{"formula": "orthorhombic CdUO4", "sg": "Cmmm, orthorhombic", "case": "(010) slab, 7.1 Å slab", "xc": "DFT (r2SCAN)", "surface energy [J/m²]": 0.40}